V-phase Sc2AlSi2, neutral silicon vacancy (V_Si), simulation box of 30 atoms
functional: r2SCAN
average displacement of first-nearest-neighbor atoms away from the defect site: -0.023 Å
largest atomic shift in the host crystal: 0.096 Å

InAlSb2 (P-4m2), neutral In vacancy, 32-atom cell
functional: r2SCAN
average displacement of first-nearest-neighbor atoms away from the defect site: -0.384 Å
largest atomic shift in the host crystal: 0.395 Å

monoclinic Cd4ZnSeTe4 (Cm), neutral tellurium vacancy (V_Te) (site 3 of 4), simulation box of 30 atoms
functional: PBEsol
average displacement of first-nearest-neighbor atoms away from the defect site: -0.416 Å
largest atomic shift in the host crystal: 0.743 Å

Na2Te3Mo3O16 (C2), neutral O vacancy (site 6 of 8), 24-atom cell
functional: r2SCAN
average displacement of first-nearest-neighbor atoms away from the defect site: 0.318 Å
largest atomic shift in the host crystal: 1.046 Å

orthorhombic Ti2AgAl3 (Amm2), neutral silver antisite on the aluminum site (Ag_Al) (site 2 of 3), simulation box of 36 atoms
functional: r2SCAN
average displacement of first-nearest-neighbor atoms away from the defect site: 0.014 Å
largest atomic shift in the host crystal: 0.115 Å

cubic CaAu2In (Fm-3m), neutral gold antisite on the indium site (Au_In), simulation box of 32 atoms
functional: r2SCAN
average displacement of first-nearest-neighbor atoms away from the defect site: 0.063 Å
largest atomic shift in the host crystal: 0.085 Å

trigonal Ca2Pd6Ge3 (P31m), neutral palladium antisite on the germanium site (Pd_Ge), simulation box of 33 atoms
functional: r2SCAN
average displacement of first-nearest-neighbor atoms away from the defect site: 0.112 Å
largest atomic shift in the host crystal: 0.605 Å

rhombohedral Rh2PtNiAl4 (R-3m), neutral nickel antisite on the platinum site (Ni_Pt), simulation box of 32 atoms
functional: r2SCAN
average displacement of first-nearest-neighbor atoms away from the defect site: -0.031 Å
largest atomic shift in the host crystal: 0.066 Å

tetragonal Pb3Sn2SSe4 (I4/mmm), neutral selenium antisite on the lead site (Se_Pb) (next to 6 Se), simulation box of 30 atoms
functional: r2SCAN
remark: doubtful: the cell, or its vacuum, may be too small for this result
average displacement of first-nearest-neighbor atoms away from the defect site: -0.031 Å

rhombohedral K2TlSbCl6 (R3), neutral chlorine vacancy (V_Cl) (site 1 of 2), simulation box of 30 atoms
functional: r2SCAN
average displacement of first-nearest-neighbor atoms away from the defect site: -0.464 Å
largest atomic shift in the host crystal: 1.383 Å

orthorhombic FePtPd2Ni4 (Pmmm), neutral iron antisite on the platinum site (Fe_Pt), simulation box of 32 atoms
functional: PBEsol
average displacement of first-nearest-neighbor atoms away from the defect site: -0.046 Å
largest atomic shift in the host crystal: 0.059 Å

tetragonal AgCu2I4 (I-4), neutral silver antisite on the copper site (Ag_Cu) (site 1 of 2), simulation box of 35 atoms
functional: r2SCAN
average displacement of first-nearest-neighbor atoms away from the defect site: 0.206 Å
largest atomic shift in the host crystal: 0.224 Å